Calculated properties

* amorphous SiO2 with 4.1×10¹⁴ OH/cm², reaction O-H* + RuCpEt(CO)2 → O-Ru(C5H5)(CO)2* + C2H6 (RuCpEt(CO)2 = dicarbonyl(cyclopentadienyl)(ethyl)ruthenium) at a full inhibitor layer of (dimethylamino)trimethylsilane (bound by SiMe3(NMe2) + H* → SiC3H9* + C2H7N; 2.8 per nm²), less one molecule per cell,, 1.45 nm² cell, gas at 10 Pa: transition-state theory on rev-vdW-DF2//r²SCAN+rVV10 (remark: not checked against measurements; a spectator ligand has slipped on or left its metal; one patch of a glass that a learned potential made; the slab has a lower form; with estimated vibrations) base-10 logarithm of the per-site net rate in s⁻¹ at 150 °C, assuming no competing reactions -26.0, base-10 logarithm of the per-site net rate in s⁻¹ at 250 °C, assuming no competing reactions -21.2, base-10 logarithm of the per-site net rate in s⁻¹ at 350 °C, assuming no competing reactions -18.0